Simulation summary

Crystal, Functional, Remark, Substitutional fluorine energy relative to the most stable fluorine state there [eV], E(F_Rh + V_Rh pair) − E(most stable F state there) [eV], E(F_i) − E(most stable F state there) [eV]
bulk diffusion of F in fcc Rh, RPBE, the same calculation in r2SCAN missed its lab check, 0.00, 0.68, 1.52